DFT-HSE06 predicts that BaLaMoReO6 (space group C2/m) has a calculated min. direct gap of 2.33 eV, a D_calc of 8.27 g cm⁻³ and an E_compound − E_competing phases of 172 meV atom⁻¹. DFT-r2SCAN gives Al2MgO4 (space group I-42m) a calculated min. direct gap of 4.76 eV.